Computed values

Calculations on TiO2(101) (anatase, initially bare) after HCl adsorption to a surface coverage of 0.9 per square nanometer (cell area 1.16 nm²) with r2SCAN+rVV10 (remark: from a provisional projection) yield an ICOHP_avg,before of retained Ti–O back bonds for surface Ti that ends up bonded to 1 added Cl of -4.78 eV and an ICOHP_avg,after of retained Ti–O back bonds for surface Ti coordinated by 1 added Cl of -3.95 eV.
Calculations on a rearranged form of amorphous SiO2 with F, after adsorbing 5.5 HF per nm² (1.45 nm² cell) with r2SCAN+rVV10 (remark: a rebuilt layer, which a real surface needn't reach; from a provisional projection; one patch of a glass that a learned potential made) yield a pre-modification ⟨ICOHP(Si–O)⟩ over unbroken backbonds of outward-displaced surface Si coordinated by 2 added F of -9.09 eV and a mean ICOHP per surviving Si–O back bond on the modified surface (lifted surface Si bonded to 2 of the added F atoms) of -9.36 eV.
With r2SCAN+rVV10, we obtain for initially bare amorphous InGaZnO4, after adsorbing 5.2 H per nm² (1.16 nm² cell) (remark: a rebuilt layer, which a real surface needn't reach; from a provisional projection; one patch of a glass that a learned potential made) an ICOHP_avg,before of retained Ga–O back bonds for surface Ga that ends up bonded to 1 added H of -5.82 eV and an ICOHP_avg,after of retained Ga–O back bonds for surface Ga coordinated by 1 added H of -5.45 eV.
Calculations on the (-111) surface of monoclinic ZrO2, bare at first, then loaded with 6.8 HBr per nm² (cell area 1.33 nm²) with r2SCAN+rVV10 (remark: a rebuilt layer, which a real surface needn't reach; from a provisional projection) yield an ICOHP_avg,before of retained Zr–O back bonds for surface Zr that ends up bonded to 1 added Br of -3.89 eV and an ICOHP_avg,after of retained Zr–O back bonds for surface Zr coordinated by 1 added Br of -4.11 eV.
With r2SCAN+rVV10, we obtain for a rearranged, otherwise clean β-Ga2O3(010) slab with HBr adsorbed at an areal density of 0.7 nm⁻² (cell area 1.37 nm²) (remark: from a provisional projection) an ICOHP_avg,before of retained Ga–O back bonds for surface Ga that ends up bonded to 1 added Br of -5.59 eV and an ICOHP_avg,after of retained Ga–O back bonds for surface Ga coordinated by 1 added Br of -4.31 eV.
Calculations on the (-111) surface of monoclinic HfO2, bare at first, then loaded with 5.3 HCl per nm² (cell area 1.31 nm²) with r2SCAN+rVV10 (remark: a rebuilt layer, which a real surface needn't reach; from a provisional projection) yield an ICOHP_avg,before of retained Hf–O back bonds for surface Hf that ends up bonded to 1 added Cl of -4.42 eV and an ICOHP_avg,after of retained Hf–O back bonds for surface Hf coordinated by 1 added Cl of -4.54 eV.
With r2SCAN+rVV10, we obtain for initially bare MgO(100), after replacing 2.8 O per nm² by 2 F each (1.41 nm² cell) (remark: a rebuilt layer, which a real surface needn't reach; from a provisional projection) an ICOHP_avg,before of retained Mg–O back bonds for surface Mg that ends up bonded to 1 added F of -1.39 eV and an ICOHP_avg,after of retained Mg–O back bonds for surface Mg coordinated by 1 added F of -1.45 eV.
Calculations on HCl-adsorbed a-Al2O3 (7.2 HCl/nm², initially bare surface) (cell area 1.11 nm²) with r2SCAN+rVV10 (remark: a rebuilt layer, which a real surface needn't reach; from a provisional projection; one patch of a glass that a learned potential made) yield a pre-modification ⟨ICOHP(Al–O)⟩ over unbroken backbonds of outward-displaced surface Al coordinated by 3 added Cl of -7.82 eV and a mean ICOHP per surviving Al–O back bond on the modified surface (lifted surface Al bonded to 3 of the added Cl atoms) of -5.14 eV.
Calculations on hydroxylated bixbyite In2O3(111), with 3.4 bridging OH per nm², after adsorbing 0.6 HF per nm² (1.78 nm² cell) with r2SCAN+rVV10 (remark: from a provisional projection) yield an ICOHP_avg,before of retained In–O back bonds for surface In that ends up bonded to 1 added F of -3.73 eV and an ICOHP_avg,after of retained In–O back bonds for surface In coordinated by 1 added F of -3.29 eV.
Calculations on initially bare C-type (bixbyite) Y2O3(111) after HF adsorption to a surface coverage of 9.3 per square nanometer (cell area 1.94 nm²) with r2SCAN+rVV10 (remark: a rebuilt layer, which a real surface needn't reach; from a provisional projection) yield an ICOHP_avg,before of retained Y–O back bonds for surface Y that ends up bonded to 1 added F of -3.55 eV and an ICOHP_avg,after of retained Y–O back bonds for surface Y coordinated by 1 added F of -3.29 eV.
Calculations on the hydroxylated (0001) face of hexagonal-phase La2O3 in a rearranged configuration with OH, after exchanging 0.8 OH per square nanometer for fluorine (cell area 1.20 nm²) with r2SCAN+rVV10 (remark: from a provisional projection) yield an ICOHP_avg,before of retained La–O back bonds for surface La that ends up bonded to 1 added F of -3.02 eV and an ICOHP_avg,after of retained La–O back bonds for surface La coordinated by 1 added F of -3.06 eV.
Calculations on NiO(100) from a bare start, with 0.7 O per nm² substituted, each by 2 Cl (cell area 1.38 nm²) with r2SCAN+rVV10 (remark: from a provisional projection) yield an ICOHP_avg,before of retained Ni–O back bonds for surface Ni that ends up bonded to 1 added Cl of -1.76 eV and an ICOHP_avg,after of retained Ni–O back bonds for surface Ni coordinated by 1 added Cl of -1.76 eV.
Calculations on hydroxylated wz-ZnO(0001) with a bridging OH density of 5.6 nm⁻², after 0.9 nm⁻² of the OH were replaced by Br (cell area 1.08 nm²) with r2SCAN+rVV10 (remark: a rebuilt layer, which a real surface needn't reach; from a provisional projection; the polar slab has an unscreened field) yield an ICOHP_avg,before of retained Zn–O back bonds for surface Zn that ends up bonded to 1 added Br of -1.95 eV and an ICOHP_avg,after of retained Zn–O back bonds for surface Zn coordinated by 1 added Br of -2.09 eV.
With r2SCAN+rVV10, we obtain for rutile SnO2 with 1.6 substitutions per nm² (2 Cl for one O) on its originally clean (110) facet (cell area 1.29 nm²) (remark: from a provisional projection; sensitive to the slab's thickness) an ICOHP_avg,before of retained Sn–O back bonds for surface Sn that ends up bonded to 1 added Cl of -4.54 eV and an ICOHP_avg,after of retained Sn–O back bonds for surface Sn coordinated by 1 added Cl of -4.61 eV.